DFT results

PBEsol on HSE06 geometries gives substitutional magnesium on the silicon site next to substitutional vanadium on the silicon site in 4H-SiC (4H polytype, charge 0, spin 1/2, on the hexagonal site of Si and the quasi-cubic site of Si, about C1 symmetry, nucleus: C with 3 Si at 1.82 to 1.83 Å and 1 Mg at 2.08 Å, 3.43 Å from the atom with the most spin) an isotropic ¹³C hyperfine coupling a of 11.5 MHz, an axial ¹³C hyperfine coupling b (A∥ = a + 2b) of 16.3 MHz and a net spin on the atom (in its Voronoi cell) of 0.166 electrons.